DFT results

| Formula | Space group | Case | Method | Remark | Result |
|---|---|---|---|---|---|
| FeCuS3 | R-3 | - | hybrid DFT (HSE06) | doubtful: it includes the strain energy of another functional's geometry | ΔH_f -0.02 eV per atom |
| IrNiFe2Ag3 | Cm | - | DFT-PBEsol | - | magnetic moment per atom 0.91 Bohr magnetons per atom |
| NiIrCu6 | P4/mmm | - | PET-OMat-S (machine-learned potential) | - | min. optical phonon freq. at Γ (imag. as negative) 95.73 1/cm |
| LuNi2Ge2 | I4/mmm | on the lattice of UNi2Ge2 | PBEsol+DMFT | - | computed band gap E_g 0.00 eV |